Calculated properties

Task: estimate the rev-vdW-DF2 result for Zn(C2H5)2/Nb(110) (clean surface) (molecular adsorption, coverage 0.81 nm⁻²) (remark: at best metastable, as a reacted form is lower in r2SCAN+rVV10).
Answer: min. d(Zn–Nb), adsorbate Zn to surface Nb 2.73 Å